When the reaction O2 → O* + O* (dissociative adsorption) on bare Cu(111) (0.88 nm² cell) is calculated with r²SCAN+rVV10, the O-O distance at the transition state (a bond that the reaction breaks) is 1.68 Å and the lower bound on the transition state's imaginary frequency is 432 cm-1.
We ran r²SCAN+rVV10 on the etch step H2O2(g) → H2O (near the surface, with no covalent bond to it) + O (on the site's neighbour Si and a further Si), with the surface's Si-Si parted (the first reaction of H2O2 near the C-Si back bond of (*Si)2(*SiH)CH; C in place of the reacting Si atom) on hydrogen-passivated Si(100)-2×1 surface with one hydrogen atom on each dimer atom (1.18 nm² surface cell) and found that its O-O distance at the transition state (a bond that the reaction breaks) is 1.66 Å and its lower bound on the transition state's imaginary frequency is 367 cm-1.